DFT results

transition-state theory on optB88-vdW//r²SCAN+rVV10 gives the reaction [C4H7O2]* + Ru(EtCp)2 → EtCp* + [C4H7O2]Ru(EtCp) (Ru(EtCp)2 = bis(ethylcyclopentadienyl)ruthenium) at a full inhibitor layer of butanoic acid (bound by nPrCOOH + OH* → C4H7O2* + H2O; 3.4 per nm²) on amorphous SiO2 with 4.1 OH per nm² (1.45 nm² cell, gas at 10 Pa) (remark: not checked against measurements; a higher saddle may lie on the way; from a constrained structure, not a true saddle; one patch of a glass that a learned potential made; the by-product is still bonded; the separated products may be too high; the slab has a lower form; with estimated vibrations) a log10 of net reaction events per site per second at 150 °C, disregarding competing reactions of -37.1, a log10 of net reaction events per site per second at 250 °C, disregarding competing reactions of -30.7 and a log10 of net reaction events per site per second at 350 °C, disregarding competing reactions of -26.3.